First-principles data

r2SCAN gives the (001) face of monoclinic Ba2MgO3 (space group C2/c) a surface formation energy of 0.8 J/m^2. r2SCAN gives the (0001) face of trigonal Er2GaHg3 (space group P3m1) a surface formation energy of 1.1 J/m^2. r²SCAN+rVV10 predicts that the (3-1-21) face of rhombohedral Cd3HgSe8 (space group R-3) has a surface formation energy of 0.5 J/m^2. r²SCAN+rVV10 predicts that the (114) face of tetragonal LiSb2Th (space group I4/mmm) has a surface formation energy of 0.9 J/m^2.